Simulation summary

W2MoN3 (P-6m2, #187), Se incorporated on the N sublattice (next to 6 W), doped at 1 in 12, biaxially strained by +2% in the (0001) plane by DFT (PBEsol) => cell parameter a 2.901 Å, c-axis lattice parameter 8.712 Å, average distance from the impurity site to the 6 nearest atoms 2.404 Å, volumetric strain based on volume per atom 2.846 %